DFT results

According to scalar-relativistic ωB97M-V, a neutral Pd atom interacting with a neutral Xe atom in vacuum (lowest-energy spin-unrestricted solution found) (remark: unlike r2SCAN's) has a net number of unpaired spins (0.7 Å apart) of 2.
According to scalar-relativistic Hartree-Fock, an isolated system of two neutral zinc atoms (lowest-energy spin-unrestricted solution found) (remark: unlike r2SCAN's) has a net number of unpaired spins (0.5 Å apart) of 0.00, a net number of unpaired spins (0.7 Å apart) of 2, a net number of unpaired spins (0.9 Å apart) of 4, a net number of unpaired spins (1.5 Å apart) of 2 and a net number of unpaired spins (1.6 Å apart) of 2.
At the scalar-relativistic r2SCAN level, an isolated pair of neutral N and Ar atoms (lowest electronic state found, spin-unrestricted) shows a net number of unpaired spins (0.8 Å apart) of 1, a net number of unpaired spins (0.9 Å apart) of 1, a net number of unpaired spins (1 Å apart) of 1, a net number of unpaired spins (1.1 Å apart) of 1, a net number of unpaired spins (1.2 Å apart) of 1 and a net number of unpaired spins (1.3 Å apart) of 1.
At the scalar-relativistic Hartree-Fock level, an isolated pair of neutral Mn and Ge atoms (lowest electronic state found, spin-unrestricted) (remark: unlike r2SCAN's) shows a net number of unpaired spins (1.1 Å apart) of 3, a net number of unpaired spins (1.2 Å apart) of 5, a net number of unpaired spins (1.3 Å apart) of 5 and a net number of unpaired spins (1.5 Å apart) of 5.
At the scalar-relativistic LDA level, a neutral Be atom interacting with a neutral Cu atom in vacuum (lowest-energy spin-unrestricted solution found) (remark: unlike r2SCAN's) shows a net number of unpaired spins (0.25 Å apart) of 1, a net number of unpaired spins (0.3 Å apart) of 1, a net number of unpaired spins (0.35 Å apart) of 1, a net number of unpaired spins (0.4 Å apart) of 1, a net number of unpaired spins (0.45 Å apart) of 1 and a net number of unpaired spins (0.5 Å apart) of 1.
At the scalar-relativistic Hartree-Fock level, an isolated pair of neutral S and Hg atoms (lowest electronic state found, spin-unrestricted) (remark: unlike r2SCAN's) shows a net number of unpaired spins (0.5 Å apart) of 2, a net number of unpaired spins (0.6 Å apart) of 2, a net number of unpaired spins (0.7 Å apart) of 2, a net number of unpaired spins (2 Å apart) of 2 and a net number of unpaired spins (2.2 Å apart) of 2.
According to scalar-relativistic Hartree-Fock, a neutral Sc atom interacting with a neutral Y atom in vacuum (lowest-energy spin-unrestricted solution found) (remark: unlike r2SCAN's) has a net number of unpaired spins (0.25 Å apart) of 4, a net number of unpaired spins (0.7 Å apart) of 2, a net number of unpaired spins (1.8 Å apart) of 4, a net number of unpaired spins (2.2 Å apart) of 0.00 and a net number of unpaired spins (2.4 Å apart) of 2.
According to scalar-relativistic PBE0, a neutral Re atom interacting with a neutral Au atom in vacuum (lowest-energy spin-unrestricted solution found) (remark: unlike r2SCAN's) has a net number of unpaired spins (1.4 Å apart) of 0.00 and a net number of unpaired spins (1.5 Å apart) of 0.00.
According to scalar-relativistic r2SCAN, a neutral Xe atom interacting with a neutral Lu atom in vacuum (lowest-energy spin-unrestricted solution found) has a net number of unpaired spins (1.8 Å apart) of 1, a net number of unpaired spins (2 Å apart) of 1, a net number of unpaired spins (2.6 Å apart) of 1, a net number of unpaired spins (2.8 Å apart) of 1, a net number of unpaired spins (3 Å apart) of 1 and a net number of unpaired spins (3.25 Å apart) of 1.
At the scalar-relativistic PBE0 level, a neutral H atom interacting with a neutral K atom in vacuum (lowest-energy spin-unrestricted solution found) (remark: unlike r2SCAN's) shows a net number of unpaired spins (0.2 Å apart) of 0.00 and a net number of unpaired spins (0.25 Å apart) of 0.00.
At the scalar-relativistic LDA level, a neutral W atom interacting with a neutral Hg atom in vacuum (lowest-energy spin-unrestricted solution found) (remark: unlike r2SCAN's) shows a net number of unpaired spins (0.8 Å apart) of 2 and a net number of unpaired spins (2 Å apart) of 4.
According to scalar-relativistic r2SCAN, a neutral Ru atom interacting with a neutral Pt atom in vacuum (lowest-energy spin-unrestricted solution found) (remark: spin-contaminated, so the true ground state's may differ) has a net number of unpaired spins (0.45 Å apart) of 2 and a net number of unpaired spins (0.7 Å apart) of 2.
According to scalar-relativistic CCSD(T), a neutral Li atom interacting with a neutral Hf atom in vacuum (lowest-energy spin-unrestricted solution found) (remark: unlike r2SCAN's) has a net number of unpaired spins (0.3 Å apart) of 3, a net number of unpaired spins (0.45 Å apart) of 1 and a net number of unpaired spins (1.8 Å apart) of 1.
According to scalar-relativistic LDA, a neutral Ca atom interacting with a neutral La atom in vacuum (lowest-energy spin-unrestricted solution found) (remark: unlike r2SCAN's) has a net number of unpaired spins (0.4 Å apart) of 3, a net number of unpaired spins (0.45 Å apart) of 3, a net number of unpaired spins (2 Å apart) of 1 and a net number of unpaired spins (2.2 Å apart) of 1.
According to scalar-relativistic CCSD(T), an isolated system of two neutral osmium atoms (lowest-energy spin-unrestricted solution found) (remark: unlike r2SCAN's) has a net number of unpaired spins (2 Å apart) of 2.
According to scalar-relativistic MP2, a neutral Kr atom interacting with a neutral Sb atom in vacuum (lowest-energy spin-unrestricted solution found) (remark: unlike r2SCAN's) has a net number of unpaired spins (0.4 Å apart) of 1, a net number of unpaired spins (0.5 Å apart) of 3 and a net number of unpaired spins (0.7 Å apart) of 1.
According to scalar-relativistic r2SCAN, a neutral Ti atom interacting with a neutral Rb atom in vacuum (lowest-energy spin-unrestricted solution found) has a net number of unpaired spins (2.2 Å apart) of 3, a net number of unpaired spins (2.4 Å apart) of 3, a net number of unpaired spins (2.6 Å apart) of 3 and a net number of unpaired spins (2.8 Å apart) of 3.
At the scalar-relativistic Hartree-Fock level, a neutral S atom interacting with a neutral K atom in vacuum (lowest-energy spin-unrestricted solution found) (remark: unlike r2SCAN's) shows a net number of unpaired spins (0.7 Å apart) of 5 and a net number of unpaired spins (0.8 Å apart) of 5.
At the scalar-relativistic r2SCAN level, a neutral Kr atom interacting with a neutral Ag atom in vacuum (lowest-energy spin-unrestricted solution found) shows a net number of unpaired spins (2.4 Å apart) of 1, a net number of unpaired spins (2.6 Å apart) of 1, a net number of unpaired spins (2.8 Å apart) of 1 and a net number of unpaired spins (3 Å apart) of 1.
At the scalar-relativistic Hartree-Fock level, an isolated pair of neutral Ar and Tl atoms (lowest electronic state found, spin-unrestricted) (remark: unlike r2SCAN's) shows a net number of unpaired spins (0.45 Å apart) of 3.
At the scalar-relativistic r2SCAN level, a neutral Mg atom interacting with a neutral Zn atom in vacuum (lowest-energy spin-unrestricted solution found) shows a net number of unpaired spins (0.5 Å apart) of 2, a net number of unpaired spins (0.6 Å apart) of 2, a net number of unpaired spins (0.7 Å apart) of 4, a net number of unpaired spins (0.9 Å apart) of 2, a net number of unpaired spins (1 Å apart) of 2 and a net number of unpaired spins (1.1 Å apart) of 2.
According to scalar-relativistic MP2, a neutral Cl atom interacting with a neutral Y atom in vacuum (lowest-energy spin-unrestricted solution found) (remark: unlike r2SCAN's) has a net number of unpaired spins (1 Å apart) of 2, a net number of unpaired spins (1.2 Å apart) of 2 and a net number of unpaired spins (1.3 Å apart) of 0.00.
At the scalar-relativistic Hartree-Fock level, an isolated pair of neutral Tl and Bi atoms (lowest electronic state found, spin-unrestricted) (remark: unlike r2SCAN's) shows a net number of unpaired spins (0.45 Å apart) of 2 and a net number of unpaired spins (1 Å apart) of 2.
At the scalar-relativistic Hartree-Fock level, a neutral Cu atom interacting with a neutral Os atom in vacuum (lowest-energy spin-unrestricted solution found) (remark: unlike r2SCAN's) shows a net number of unpaired spins (1.8 Å apart) of 5, a net number of unpaired spins (2 Å apart) of 5 and a net number of unpaired spins (2.2 Å apart) of 5.
According to scalar-relativistic LDA, a neutral Mg atom interacting with a neutral Rh atom in vacuum (lowest-energy spin-unrestricted solution found) (remark: unlike r2SCAN's) has a net number of unpaired spins (0.7 Å apart) of 1.
According to scalar-relativistic CCSD(T), a neutral I atom interacting with a neutral Ir atom in vacuum (lowest-energy spin-unrestricted solution found) (remark: unlike r2SCAN's) has a net number of unpaired spins (1.2 Å apart) of 0.00.
According to scalar-relativistic PBE0, an isolated pair of neutral Li and Cr atoms (lowest electronic state found, spin-unrestricted) (remark: unlike r2SCAN's) has a net number of unpaired spins (0.25 Å apart) of 1.
According to scalar-relativistic r2SCAN, a neutral O atom interacting with a neutral In atom in vacuum (lowest-energy spin-unrestricted solution found) has a net number of unpaired spins (1.8 Å apart) of 1.
According to scalar-relativistic LDA, a neutral Ti atom interacting with a neutral Kr atom in vacuum (lowest-energy spin-unrestricted solution found) (remark: unlike r2SCAN's) has a net number of unpaired spins (0.35 Å apart) of 0.00, a net number of unpaired spins (1 Å apart) of 0.00, a net number of unpaired spins (1.1 Å apart) of 4, a net number of unpaired spins (1.2 Å apart) of 2, a net number of unpaired spins (1.3 Å apart) of 2 and a net number of unpaired spins (1.4 Å apart) of 2.
At the scalar-relativistic r2SCAN level, a neutral La atom interacting with a neutral W atom in vacuum (lowest-energy spin-unrestricted solution found) shows a net number of unpaired spins (0.4 Å apart) of 1, a net number of unpaired spins (0.45 Å apart) of 1, a net number of unpaired spins (0.5 Å apart) of 1, a net number of unpaired spins (0.6 Å apart) of 1, a net number of unpaired spins (0.7 Å apart) of 5 and a net number of unpaired spins (0.8 Å apart) of 1.
According to scalar-relativistic r2SCAN, a neutral Y atom interacting with a neutral Hf atom in vacuum (lowest-energy spin-unrestricted solution found) (remark: spin-contaminated, so the true ground state's may differ) has a net number of unpaired spins (2.4 Å apart) of 3.
At the scalar-relativistic r2SCAN level, a neutral Al atom interacting with a neutral Xe atom in vacuum (lowest-energy spin-unrestricted solution found) shows a net number of unpaired spins (0.6 Å apart) of 1, a net number of unpaired spins (0.7 Å apart) of 1, a net number of unpaired spins (0.8 Å apart) of 1, a net number of unpaired spins (0.9 Å apart) of 1, a net number of unpaired spins (1 Å apart) of 1 and a net number of unpaired spins (1.1 Å apart) of 1.